At the r2SCAN level, Cu1 Ir1 Nb1 Ru1 in No. 47 shows a heat of formation of -0.27 eV per atom.
At the LAK level, Li1 Mg2 Y1 in No. 123 (2/2 superlattice) shows an electronic density of states near the Fermi level (within about 0.4 eV) of 0.598 states/eV per atom.
At the r2SCAN level, Cu3 Mn1 Ni4 in No. 123 shows an electronic density of states near the Fermi level (within about 0.4 eV) of 0.996 states/eV per atom, a spin polarization near the Fermi level of -32.06 % and a highest spin moment of any atom of 3.423 μ_B.
At the PBEsol level, Dy2VAsO8 in I-4m2 (1 + 1 superlattice) shows a calculated density of 6.057 g/cc, a ⟨dNN⟩ of 1.809 angstrom, an a-axis length of 7.109 angstrom, a lattice parameter c of 6.280 angstrom, a mean interatomic distance between vanadium and its 4 nearest neighbouring atoms of 1.712 angstrom and a mean interatomic distance between arsenic and its 4 nearest neighbouring atoms of 1.709 angstrom.